First-principles data

compound	symmetry	case	functional	remark	net spin magnetisation per cell [Bohr magnetons]	largest atomic spin magnetic moment [Bohr magnetons]
ZnCd$_2$Se$_2$Te	No. 156	Bi$_{\mathrm{Se}}$ (next to 4 Cd), 12.5% Bi substitution	PBE	doubtful: the moment doesn't fit the electron count, so bands are partly filled on this k-mesh	0.760	0.215
rock-salt MgS	No. 225	As$_{\mathrm{S}}$, 12.5% As substitution	PBEsol+D3	doubtful	0.403	0.097
MoVS2Te2	P3m1	neutral Mo-on-V antisite, 24-atom cell	LDA	-	1.339	0.329
SrAu$_2$O$_4$	No. 88	neutral Au$_{\mathrm{i}}$, 28-atom simulation cell	optB88-vdW	doubtful: the moment doesn't fit the electron count, so bands are partly filled on this k-mesh	0.787	0.109